Simulation summary

Compound  Space group  Case  Method  Mean atomic volume [Å3/atom]
Ag9InSnBi  Amm2  +1.5% uniaxial strain along [100]  PBEsol  19